Within DFT-r2SCAN, Ca₁₀O₂₆P₆ [No. 147] is found to have a rms displacement along one axis at 298 K (Ca) of 0.087 Å, a rms displacement along one axis at 298 K (P) of 0.070 Å and a rms displacement along one axis at 298 K (O) of 0.103 Å. Within DFT-r2SCAN, Sn₃Pt₂ [No. 194] is found to have a superconducting gap of 0.032 meV, a London penetration depth of 42 nm, a coherence length of 4400 nm, a Sommerfeld coefficient with phonon enhancement of 5.0 mJ/(K² mol of formula units), a states of both spins at Fermi level of 0.30 per eV per atom and a plasma energy of 5.7 eV.